Q: What does PBEsol give for double perovskite LiLa2TaO6 (010) (slab thickness = 5.8 Å)?
A: The average nearest-neighbor distance is 1.999 Å, the distance between the top and bottom atomic planes of the slab is 5.077 Å and the shortest nearest-neighbor distance is 1.866 Å.

Q: What does PBE give for D022 NbAl3?
A: The near-Fermi-level density of states (DOS, window half-width ≈ 0.4 eV) is 0.151 states/eV per atom.

Q: What does PBE give for Cd2 Te3 Zn1 (P3m1)?
A: The a-axis lattice constant is 4.577 Å, the lattice parameter c is 11.26 Å, the D_calc is 5.470 g cm⁻³, the average nearest-neighbor distance is 2.772 Å and the shortest nearest-neighbor distance is 2.677 Å.

Q: What does PBE+D3(BJ) give for a Sb atom occupying a Se lattice site (Sb_Se) (site 3 of 3) in Ga3 In1 Se3 Te1 (P3m1) (on 1 of 12 sublattice sites) (remark: doubtful: the moment doesn't fit the electron count, so bands are partly filled on this k-mesh)?
A: The total spin moment ms of the cell is 0.552 μ_B and the maximum site-projected spin moment is 0.038 μ_B.